Relaxed structures from a DFT study of these cases:
- La on Al's site with added H near the interface of amorphous Al2O3 on amorphous InGaZnO4
- La on Al's site near the interface of amorphous Al2O3 on amorphous InGaZnO4

They can include metastable forms and reference structures, such as a clean host or a free molecule. Learned potentials proposed many of the starting structures, and made any amorphous part.

A periodic cell (Al51Ga20In20LaO158Zn20, charge -1, net moment 1 μB), relaxed in r2SCAN:
270
Lattice="11 0 0 0 11 0 0 0 25.6374" pbc="T T T"
O 7.609 9.494 0.23
O 0.314 9.928 0.238
Ga 8.31 3.753 0.332
In 2.585 3.951 0.509
Zn 6.967 0.26 0.708
Zn 3.602 0.54 0.713
O 5.734 7.183 0.658
Ga 5.711 5.296 1.097
O 8.988 5.329 1.093
In 3.605 7.521 1.091
O 1.418 7.725 1.131
In 9.444 9.107 1.081
O 5.879 3.228 1.187
In 10.97 6.149 1.182
O 3.856 5.393 1.313
O 3.109 2.208 1.645
O 9.085 2.657 1.623
O 3.372 9.798 1.592
Zn 10.985 2.889 1.666
O 0.417 0.969 1.763
Zn 1.496 9.647 1.851
O 0.949 4.463 2.168
O 5.796 0.293 2.318
O 9.667 7.534 2.529
O 8.818 10.588 2.518
Ga 5.812 2.11 2.588
O 6.409 5.54 2.877
Zn 8.46 5.803 2.963
Ga 10.395 0.305 3.139
O 4.34 7.698 3.096
Ga 2.859 2.017 3.44
Zn 8.863 2.842 3.539
O 0.42 9.713 3.491
In 4.322 9.884 3.486
O 1.082 6.702 3.672
O 7.164 2.057 3.845
O 4.606 2.68 3.9
Zn 5.002 4.697 4.002
Ga 1.337 4.857 3.967
Ga 10.762 7.957 3.966
O 2.929 0.348 4.152
In 7.457 10.933 4.24
O 1.627 2.987 4.342
O 9.354 4.535 4.25
Zn 2.9 7.108 4.263
In 6.069 7.33 4.319
O 10.088 1.449 4.537
O 6.084 9.402 4.451
O 3.204 5.176 4.567
O 7.965 6.895 5.005
Zn 1.62 10.165 5.021
O 2.991 8.825 5.117
Ga 5.699 2.405 5.527
Zn 0.086 2.896 5.624
O 6.165 4.209 5.556
O 8.807 10.11 5.636
O 10.692 8.101 5.758
O 0.818 4.877 5.871
O 6.601 0.91 6.013
In 8.277 4.974 5.964
O 5.064 6.787 6.127
In 2.756 4.039 6.373
O 4.096 2.324 6.576
In 8.713 8.233 6.636
Zn 0.29 6.501 6.738
O 0.892 10.724 6.734
In 9.81 0.516 6.762
In 3.883 8.262 6.931
Zn 2.717 0.879 7.043
O 1.462 2.509 7.146
O 9.664 2.645 7.05
O 4.172 10.36 7.332
Zn 5.618 5.348 7.38
O 9.412 6.256 7.37
O 1.767 7.627 7.584
O 6.98 8.78 7.744
In 6.363 10.81 7.732
O 7.398 4.458 7.816
Ga 0.804 9.225 7.846
O 3.934 4.492 8.078
O 8.37 0.425 8.367
In 7.995 2.577 8.524
Ga 4.287 2.676 8.548
O 10.082 8.94 8.453
O 5.965 1.887 8.652
In 0.183 3.072 8.719
Zn 8.544 5.547 9.01
O 3.253 1.117 9.069
O 4.151 8.269 9.053
Ga 3.824 10.165 9.221
O 10.857 1.068 9.311
O 5.844 6.041 9.311
O 1.901 9.716 9.35
O 9.427 3.866 9.642
Zn 2.161 7.588 9.571
In 6.261 8.081 9.565
O 5.633 10.336 9.904
Zn 1.552 0.545 9.964
O 1.571 3.915 10.004
Ga 9.876 7.986 10.056
O 8.22 7.087 10.2
Ga 4.526 5.237 10.276
O 0.328 6.897 10.252
In 9.296 0.22 10.389
O 4.385 3.361 10.429
Zn 5.933 1.447 10.561
O 7.867 1.776 10.643
O 3.048 6.364 10.762
Ga 2.708 3.049 11.228
O 9.603 9.378 11.277
In 1.026 5.384 11.53
O 2.072 1.383 11.61
In 9.128 3.09 11.658
O 3.5 9.261 11.743
Zn 7.291 6.364 11.898
O 5.226 5.815 12.027
Ga 4.117 7.396 12.013
Zn 5.247 10.148 12.03
O 5.936 8.27 12.069
O 5.092 1.022 12.195
O 10.052 1.13 12.347
O 10.916 3.74 12.316
O 7.984 4.649 12.421
O 2.566 4.247 12.618
O 0.759 8.377 12.839
Ga 0.82 1.244 12.92
Ga 9.946 8.939 13.088
Ga 2.366 9.339 13.171
O 8.373 7.741 13.299
Zn 4.181 4.786 13.463
O 3.03 7.315 13.526
Ga 5.808 1.723 13.672
O 7.665 2.148 13.721
O 0.267 5.766 13.67
O 5.561 3.528 13.786
Ga 6.748 8.469 13.834
Al 7.308 3.934 13.877
O 1.529 10.826 13.882
Al 0.099 4.01 14.099
O 6.367 10.242 14.071
Al 1.077 7.209 14.227
O 0.76 2.36 14.345
O 9.602 10.261 14.352
In 9.31 1.297 14.732
O 9.414 3.732 14.88
O 7.097 5.333 14.891
O 10.634 7.978 14.998
O 3.079 9.258 15.035
O 4.109 5.729 15.316
La 9.169 6.261 15.261
O 5.793 7.638 15.253
Al 3.609 7.536 15.354
O 5.348 1.378 15.458
Al 1.965 10.501 15.648
O 1.941 6.774 15.704
Al 6.297 10.902 15.713
O 3.077 3.409 15.777
Al 9.884 9.334 15.848
O 0.724 4.293 15.919
Al 5.762 5.78 15.929
Al 1.395 2.524 16.074
Al 2.446 5.068 16.06
O 7.943 0.329 16.232
O 8.37 8.479 16.236
O 2.314 1.049 16.303
Al 4.596 2.756 16.406
O 0.44 9.963 16.453
O 10.547 1.887 16.557
Al 9.695 3.465 16.779
O 5.691 4.134 16.819
O 5.629 9.712 16.81
Al 6.766 8.26 16.93
O 8.011 2.773 17.297
O 8.926 5.045 17.267
O 3.924 7.668 17.259
O 6.679 6.441 17.38
Al 7.26 4.349 17.63
O 2.786 10.174 17.677
Al 7.937 1.114 17.818
O 2.515 5.219 17.834
Al 4.251 9.299 17.827
O 4.32 1.958 17.946
O 1.573 2.616 18.054
Al 0.995 9.628 18.114
Al 2.674 1.068 18.154
Al 2.727 6.883 18.33
O 10.354 3.501 18.546
O 1.383 7.967 18.516
O 6.507 0.511 18.654
Al 10.936 1.791 18.673
Al 1.178 4.315 18.677
O 6.883 8.536 18.725
O 10.266 9.137 18.704
O 9.363 0.825 18.81
O 0.955 0.249 18.87
O 0.139 5.762 18.865
Al 9.473 5.055 19.201
Al 7.245 6.795 19.152
Al 10.716 7.459 19.291
O 7.453 4.755 19.35
O 8.977 6.832 19.366
Al 5.149 1.517 19.481
O 4.604 9.331 19.621
Al 9.508 10.325 19.733
Al 6.428 9.966 19.811
O 3.379 0.894 19.901
O 3.464 6.756 19.94
O 5.965 6.413 20.343
O 1.901 4.27 20.366
O 0.494 1.939 20.48
O 6.017 2.801 20.467
O 8.015 10.228 20.57
Al 4.87 7.775 20.746
Al 1.021 0.222 20.76
Al 6.179 4.637 20.785
O 5.593 0.35 20.89
O 9.805 4.716 20.945
O 2.102 9.767 20.863
O 0.162 7.471 21.012
Al 3.799 10.478 20.957
Al 2.981 5.499 21.074
O 10.479 10.425 21.148
Al 1.338 3.021 21.508
O 6.236 8.784 21.467
O 4.408 4.587 21.63
Al 6.623 1.662 21.834
Al 0.09 5.789 21.832
Al 1.696 8.184 21.794
O 3.651 8.254 22.015
O 1.868 6.291 22.189
Al 7.612 9.626 22.176
O 8.292 2.346 22.259
O 7.215 4.87 22.301
Al 8.896 4.204 22.39
O 2.736 2.477 22.515
O 1.056 0.487 22.573
O 0.471 3.998 22.66
O 3.902 10.94 22.775
Al 4.181 3.398 22.93
Al 10.646 10.267 22.919
O 7.003 0.112 23.032
O 9.088 9.09 23.018
O 5.644 2.424 23.135
O 9.811 5.956 23.096
Al 2.522 0.88 23.342
O 0.798 8.869 23.289
O 5.052 6.432 23.594
Al 4.18 7.905 23.645
Al 6.609 5.762 23.72
Al 9.306 7.473 23.784
Al 5.375 10.829 23.767
Al 8.736 1.743 23.886
O 10.03 0.552 24.207
O 9.336 3.555 24.208
O 7.606 7.171 24.205
O 5.396 9.12 24.261
Al 0.117 3.953 24.353
O 4.085 3.493 24.696
O 2.861 8.051 24.768
O 2.191 0.564 25
Al 5.741 2.659 25.032
Al 1.076 8.398 25.026
O 6.713 4.604 25.098
O 5.22 0.827 25.23
O 7.529 1.96 25.188
O 1.016 5.172 25.219
O 10.294 7.678 25.243
Al 6.596 8.228 25.225
O 0.604 2.593 25.364
Al 0.481 0.761 25.532

A periodic cell (Al51Ga20In20LaO158Zn20), relaxed in r2SCAN:
270
Lattice="11 0 0 0 11 0 0 0 25.6374" pbc="T T T"
O 7.598 9.479 0.249
Ga 8.303 3.734 0.333
O 0.3 9.915 0.255
In 2.581 3.941 0.509
Zn 6.935 0.244 0.682
Zn 3.587 0.526 0.704
O 5.729 7.174 0.675
Ga 5.707 5.288 1.1
O 8.984 5.308 1.102
In 3.6 7.506 1.091
O 1.41 7.71 1.139
In 9.434 9.091 1.091
O 5.877 3.217 1.196
In 10.961 6.136 1.173
O 3.851 5.379 1.331
O 3.102 2.194 1.643
O 9.077 2.639 1.631
O 3.373 9.786 1.597
Zn 10.978 2.877 1.662
O 0.418 0.96 1.772
Zn 1.497 9.633 1.849
O 0.932 4.453 2.18
O 5.8 0.275 2.32
O 9.667 7.513 2.541
Ga 5.823 2.089 2.589
O 8.834 10.553 2.557
O 6.409 5.534 2.889
Zn 8.461 5.779 2.963
Ga 10.409 0.289 3.148
O 4.346 7.689 3.1
Ga 2.865 1.997 3.435
Zn 8.862 2.821 3.541
O 0.435 9.696 3.5
In 4.343 9.874 3.477
O 1.096 6.693 3.693
O 7.167 2.031 3.858
O 4.612 2.66 3.898
Zn 5.005 4.673 3.998
Ga 1.348 4.848 3.965
Ga 10.771 7.943 3.968
O 2.945 0.33 4.151
O 9.334 4.514 4.266
Zn 2.913 7.097 4.27
In 6.07 7.316 4.316
In 7.479 10.913 4.26
O 1.648 2.975 4.352
O 10.097 1.432 4.545
O 6.1 9.386 4.454
O 3.212 5.162 4.568
O 7.957 6.885 5.027
Zn 1.644 10.141 5.015
O 3.014 8.808 5.132
Ga 5.699 2.376 5.524
Zn 0.08 2.88 5.613
O 6.163 4.183 5.561
O 8.822 10.105 5.674
O 10.687 8.079 5.76
O 0.818 4.853 5.869
O 6.596 0.88 6.018
In 8.262 4.964 5.971
O 5.073 6.771 6.128
In 2.756 3.99 6.346
O 4.094 2.281 6.566
In 8.717 8.218 6.649
Zn 0.29 6.479 6.727
O 0.913 10.688 6.727
In 9.845 0.494 6.803
In 3.897 8.24 6.945
O 9.663 2.62 7.049
Zn 2.723 0.848 7.052
O 1.456 2.476 7.136
O 4.176 10.332 7.348
Zn 5.607 5.323 7.381
O 9.413 6.234 7.373
O 1.774 7.6 7.582
In 6.36 10.782 7.736
O 7.398 4.437 7.82
O 6.988 8.752 7.77
Ga 0.817 9.197 7.847
O 3.923 4.46 8.04
O 8.364 0.397 8.36
In 7.993 2.552 8.518
Ga 4.288 2.659 8.538
O 10.094 8.918 8.452
O 5.965 1.868 8.64
In 0.187 3.042 8.711
Zn 8.549 5.516 9.016
O 3.258 1.097 9.069
O 4.157 8.245 9.064
O 10.866 1 9.2
Ga 3.828 10.139 9.242
O 5.833 6.023 9.301
O 1.905 9.693 9.351
O 9.437 3.83 9.631
Zn 2.164 7.555 9.57
In 6.263 8.057 9.594
O 5.643 10.319 9.901
Zn 1.546 0.531 9.951
O 1.564 3.886 10
Ga 9.881 7.954 10.054
O 0.328 6.859 10.239
O 8.223 7.055 10.197
Ga 4.545 5.224 10.306
In 9.317 0.19 10.351
O 4.389 3.354 10.411
Zn 5.945 1.411 10.546
O 7.874 1.745 10.615
O 3.053 6.342 10.768
Ga 2.72 3.027 11.216
O 9.58 9.347 11.256
In 1.03 5.355 11.535
O 2.076 1.365 11.592
In 9.129 3.045 11.652
O 3.514 9.266 11.734
Zn 7.329 6.342 11.935
O 5.24 5.81 12.035
Ga 4.122 7.391 12.012
O 5.944 8.264 12.038
Zn 5.252 10.152 12.07
O 5.116 1.034 12.193
O 10.097 1.088 12.203
O 10.914 3.714 12.318
O 8.014 4.621 12.413
O 2.591 4.217 12.611
O 0.761 8.377 12.801
Ga 0.81 1.227 12.894
Ga 9.947 8.932 13.074
Ga 2.366 9.338 13.157
O 8.371 7.728 13.291
Zn 4.213 4.746 13.467
O 3.023 7.319 13.51
O 0.256 5.761 13.645
Ga 5.856 1.74 13.66
O 7.727 2.126 13.697
O 5.639 3.539 13.808
Ga 6.748 8.451 13.827
Al 7.407 3.932 13.921
O 1.53 10.825 13.867
Al 0.055 4.007 14.097
O 6.358 10.225 14.054
Al 1.072 7.207 14.194
O 9.595 10.278 14.32
O 0.627 2.304 14.35
In 9.33 1.293 14.784
O 9.355 3.763 14.887
O 7.117 5.377 14.868
O 10.625 8.004 14.949
O 3.07 9.254 15.022
O 5.779 7.641 15.239
O 4.104 5.726 15.3
La 9.177 6.286 15.316
Al 3.598 7.532 15.345
O 5.354 1.377 15.434
Al 1.959 10.496 15.642
O 3.061 3.4 15.746
O 1.924 6.767 15.677
Al 6.286 10.893 15.699
Al 9.871 9.351 15.821
O 0.71 4.283 15.877
Al 5.765 5.785 15.905
Al 2.437 5.064 16.037
Al 1.366 2.522 16.068
O 7.933 0.32 16.233
O 8.361 8.49 16.222
O 2.288 1.052 16.288
Al 4.588 2.754 16.383
O 0.421 9.969 16.44
O 10.515 1.897 16.578
Al 9.653 3.462 16.809
O 5.685 4.138 16.792
O 5.615 9.71 16.8
Al 6.755 8.264 16.93
O 3.905 7.667 17.247
O 7.98 2.769 17.307
O 8.902 5.04 17.286
O 6.67 6.445 17.371
Al 7.23 4.349 17.643
O 2.77 10.176 17.654
Al 7.917 1.106 17.825
O 2.49 5.216 17.812
Al 4.234 9.297 17.818
O 4.308 1.961 17.927
O 1.553 2.619 18.041
Al 2.659 1.071 18.141
Al 0.975 9.629 18.104
Al 2.71 6.879 18.321
O 1.368 7.967 18.504
O 10.336 3.501 18.558
O 6.485 0.505 18.652
Al 10.92 1.79 18.684
Al 1.166 4.316 18.679
O 6.869 8.538 18.722
O 10.252 9.136 18.7
O 9.346 0.822 18.814
O 0.943 0.248 18.865
O 0.123 5.762 18.86
Al 9.457 5.058 19.212
Al 7.228 6.798 19.155
Al 10.705 7.46 19.291
O 7.431 4.76 19.358
O 8.962 6.835 19.367
Al 5.133 1.521 19.471
O 4.585 9.33 19.614
Al 9.491 10.319 19.733
Al 6.41 9.965 19.811
O 3.368 0.898 19.884
O 3.444 6.751 19.933
O 5.947 6.416 20.346
O 1.891 4.265 20.364
O 0.485 1.933 20.48
O 5.999 2.803 20.465
O 7.998 10.224 20.57
Al 4.848 7.776 20.741
Al 1.005 0.215 20.759
Al 6.161 4.64 20.792
O 5.576 0.353 20.888
O 2.095 9.767 20.866
Al 3.788 10.489 20.948
O 9.79 4.718 20.951
O 0.152 7.468 21.012
Al 2.966 5.498 21.076
O 10.465 10.415 21.147
Al 1.328 3.016 21.508
O 6.213 8.789 21.467
O 4.394 4.59 21.639
Al 6.607 1.663 21.831
Al 0.077 5.787 21.837
Al 1.686 8.179 21.796
O 3.634 8.232 22.02
O 1.851 6.283 22.194
Al 7.597 9.621 22.174
O 8.279 2.343 22.261
O 7.202 4.867 22.308
Al 8.884 4.197 22.394
O 2.724 2.47 22.519
O 1.037 0.482 22.574
O 0.456 3.987 22.66
O 3.887 10.932 22.771
Al 4.168 3.395 22.934
Al 10.631 10.258 22.917
O 6.991 0.108 23.034
O 9.073 9.083 23.02
O 5.633 2.422 23.138
O 9.802 5.948 23.107
Al 2.506 0.869 23.34
O 0.784 8.862 23.296
O 5.041 6.424 23.626
Al 4.168 7.897 23.65
Al 6.599 5.754 23.729
Al 9.295 7.467 23.787
Al 5.361 10.819 23.759
Al 8.721 1.728 23.884
O 10.017 0.539 24.215
O 9.325 3.543 24.216
O 7.597 7.162 24.216
O 5.386 9.113 24.267
Al 0.108 3.938 24.353
O 4.076 3.486 24.703
O 2.851 8.046 24.778
O 2.175 0.544 24.999
Al 5.731 2.653 25.033
Al 1.066 8.391 25.03
O 6.705 4.596 25.11
O 5.207 0.817 25.228
O 7.517 1.949 25.192
O 1.011 5.154 25.225
Al 6.583 8.217 25.23
O 10.282 7.668 25.252
O 0.595 2.58 25.369
Al 0.467 0.748 25.534

A periodic cell (Al51Ga20In20LaO158Zn20), relaxed in r2SCAN:
270
Lattice="11 0 0 0 11 0 0 0 25.6374" pbc="T T T"
Ga 8.329 3.739 0.322
O 7.61 9.482 0.254
O 0.318 9.929 0.257
In 2.594 3.956 0.509
Zn 6.972 0.245 0.741
Zn 3.585 0.559 0.724
O 5.749 7.173 0.673
Ga 5.72 5.289 1.091
O 9.01 5.321 1.074
In 3.625 7.524 1.093
In 9.453 9.118 1.079
O 5.873 3.226 1.198
In 10.985 6.155 1.174
O 1.439 7.731 1.15
O 3.867 5.39 1.338
O 9.093 2.663 1.637
O 3.378 9.828 1.625
O 3.098 2.219 1.667
Zn 10.996 2.902 1.661
O 0.415 0.98 1.77
Zn 1.503 9.662 1.855
O 0.945 4.479 2.181
O 5.838 0.304 2.388
O 9.656 7.541 2.524
O 8.805 10.607 2.519
Ga 5.824 2.13 2.608
O 6.425 5.556 2.875
Zn 8.464 5.811 2.918
Ga 10.378 0.331 3.134
O 4.353 7.72 3.092
Ga 2.857 2.045 3.461
Zn 8.879 2.874 3.542
O 0.403 9.736 3.477
In 4.306 9.913 3.518
O 1.073 6.728 3.682
O 7.174 2.116 3.868
O 4.609 2.71 3.905
Zn 4.992 4.726 3.969
Ga 1.33 4.888 3.97
Ga 10.751 7.981 3.95
O 2.921 0.39 4.208
O 9.371 4.579 4.237
Zn 2.901 7.128 4.236
In 7.425 10.966 4.225
In 6.076 7.357 4.295
O 1.63 3.027 4.362
O 10.103 1.483 4.536
O 6.064 9.425 4.491
O 3.204 5.204 4.556
O 7.963 6.949 5.006
Zn 1.581 10.178 5.016
O 2.96 8.85 5.076
Ga 5.707 2.464 5.53
O 6.159 4.274 5.547
Zn 0.101 2.943 5.636
O 8.801 10.17 5.616
O 10.683 8.168 5.737
O 0.831 4.941 5.886
In 8.31 5.04 5.939
O 6.594 0.957 6.005
O 5.037 6.833 6.083
In 2.767 4.101 6.37
O 4.1 2.398 6.566
In 8.717 8.297 6.608
In 9.808 0.574 6.731
Zn 0.316 6.588 6.721
O 0.87 10.778 6.717
In 3.878 8.327 6.882
Zn 2.717 0.94 6.979
O 9.695 2.684 7.046
O 1.482 2.576 7.148
O 4.135 10.43 7.25
Zn 5.635 5.372 7.301
O 9.436 6.34 7.345
O 1.753 7.733 7.574
O 7.002 8.859 7.709
In 6.356 10.892 7.729
O 7.462 4.496 7.765
Ga 0.799 9.329 7.89
O 3.939 4.544 8.093
O 8.384 0.482 8.349
In 8.025 2.635 8.518
Ga 4.267 2.712 8.549
O 10.079 9.047 8.506
O 5.982 2.013 8.621
In 0.236 3.111 8.74
O 3.227 1.173 9.017
Zn 8.59 5.585 8.966
O 4.16 8.353 8.979
Ga 3.816 10.252 9.141
O 5.872 6.074 9.169
O 10.91 1.085 9.255
O 1.908 9.801 9.365
In 6.28 8.099 9.476
O 9.483 3.921 9.62
Zn 2.201 7.682 9.555
O 5.601 10.505 9.771
Zn 1.594 0.643 10.019
O 1.574 4.002 10.052
Ga 4.555 5.243 10.132
Ga 9.882 8.022 10.062
O 0.364 6.992 10.227
O 8.275 7.08 10.175
In 9.326 0.275 10.337
O 4.351 3.382 10.43
Zn 5.947 1.573 10.547
O 7.896 1.867 10.611
O 3.131 6.415 10.679
Ga 2.688 3.169 11.318
O 9.555 9.391 11.341
In 9.214 3.168 11.634
In 1.108 5.561 11.561
O 5.98 8.348 11.58
O 2.092 1.475 11.678
O 3.498 9.287 11.679
O 5.326 5.8 11.85
Zn 7.287 6.357 11.828
Ga 4.259 7.462 11.809
Zn 5.282 10.163 11.857
O 5.102 1.001 12.136
O 10.09 1.189 12.152
O 10.978 3.89 12.357
O 8.004 4.658 12.46
O 2.592 4.442 12.67
O 1.574 7.607 12.797
Ga 0.772 1.177 12.914
Ga 9.247 9.055 13.126
Ga 2.416 9.23 13.127
O 7.923 7.737 13.324
Zn 4.292 4.96 13.406
O 5.468 3.499 13.624
Ga 5.706 1.694 13.66
O 7.571 2.107 13.708
O 4.421 7.599 13.662
Al 7.197 3.874 13.805
O 1.359 10.62 13.768
Ga 6.189 8.298 13.88
O 10.797 5.743 13.971
O 6.201 10.122 14.087
Al 10.99 3.98 14.176
Al 0.776 7.116 14.244
O 0.653 2.278 14.345
O 9.375 10.431 14.347
O 10.408 8.215 14.479
In 9.149 1.417 14.902
O 9.361 3.616 14.972
O 7.001 5.109 15.004
O 2.946 9.137 14.987
La 8.895 6.296 15.296
O 5.301 1.351 15.449
O 4.117 5.678 15.373
Al 3.603 7.476 15.351
O 1.941 6.68 15.452
O 6.088 7.487 15.56
Al 1.86 10.406 15.567
Al 9.829 9.403 15.739
Al 6.219 10.845 15.711
O 3.069 3.316 15.785
O 0.737 4.205 15.92
Al 2.444 4.982 16.013
Al 1.373 2.449 16.075
Al 5.739 5.708 16.091
O 7.837 0.313 16.287
O 2.231 0.93 16.253
O 8.513 8.463 16.388
O 0.398 9.796 16.415
Al 4.572 2.697 16.467
O 10.53 1.841 16.634
Al 9.695 3.45 16.85
O 5.631 9.653 16.856
O 5.637 4.066 16.969
Al 6.864 8.234 17.031
O 3.866 7.619 17.231
O 8.95 5.022 17.309
O 8.006 2.743 17.362
O 6.738 6.298 17.539
Al 7.261 4.328 17.716
O 2.764 10.097 17.686
O 2.475 5.193 17.783
Al 4.237 9.236 17.847
Al 7.886 1.082 17.885
O 4.28 1.825 17.957
O 1.581 2.547 18.043
Al 0.966 9.553 18.119
Al 2.635 0.965 18.153
Al 2.724 6.821 18.359
O 1.367 7.888 18.494
O 10.374 3.461 18.59
O 6.475 0.457 18.72
Al 10.922 1.735 18.67
Al 1.193 4.252 18.689
O 0.935 0.189 18.85
O 9.341 0.772 18.831
O 6.914 8.477 18.801
O 10.287 9.087 18.785
O 0.165 5.702 18.95
Al 9.493 4.999 19.268
Al 7.277 6.733 19.253
Al 10.724 7.406 19.341
O 9 6.774 19.447
Al 5.096 1.44 19.524
O 7.507 4.663 19.453
O 4.606 9.258 19.637
Al 9.498 10.284 19.77
O 3.337 0.805 19.935
O 3.488 6.692 19.946
Al 6.419 9.918 19.864
O 1.958 4.198 20.359
O 5.978 6.348 20.405
O 0.513 1.89 20.475
O 5.977 2.734 20.495
O 8.006 10.209 20.616
Al 1.031 0.176 20.76
Al 6.186 4.568 20.826
Al 4.886 7.719 20.77
O 5.559 0.282 20.942
O 2.078 9.697 20.871
O 9.825 4.656 21.008
Al 3.78 10.387 21.002
Al 3 5.442 21.091
O 0.162 7.427 21.061
O 10.475 10.41 21.174
Al 1.364 2.966 21.508
O 6.249 8.732 21.499
O 4.425 4.548 21.672
Al 1.691 8.139 21.82
Al 6.609 1.602 21.852
Al 0.11 5.739 21.871
O 3.664 8.241 22.02
O 1.897 6.255 22.197
Al 7.618 9.587 22.215
O 8.276 2.298 22.27
O 7.217 4.821 22.342
Al 8.879 4.132 22.409
O 2.759 2.424 22.523
O 1.065 0.451 22.58
O 0.541 3.968 22.673
O 3.892 10.88 22.822
Al 10.655 10.242 22.933
Al 4.188 3.35 22.952
O 9.102 9.062 23.047
O 7.013 0.08 23.071
O 5.642 2.363 23.168
O 9.86 5.913 23.161
O 0.807 8.844 23.313
Al 2.524 0.843 23.357
O 5.064 6.427 23.619
Al 6.618 5.748 23.735
Al 4.195 7.902 23.655
Al 9.333 7.442 23.804
Al 5.377 10.815 23.799
Al 8.722 1.693 23.896
O 10.035 0.53 24.226
O 9.345 3.513 24.202
O 7.625 7.15 24.219
Al 0.124 3.957 24.348
O 5.413 9.104 24.282
O 4.096 3.472 24.716
O 2.879 8.055 24.785
O 2.183 0.56 25.018
Al 1.091 8.398 25.045
Al 5.746 2.633 25.055
O 6.726 4.594 25.118
O 7.534 1.944 25.214
O 1.034 5.169 25.227
Al 6.613 8.21 25.233
O 5.229 0.802 25.278
O 10.309 7.675 25.27
O 0.606 2.6 25.373
Al 0.474 0.767 25.538
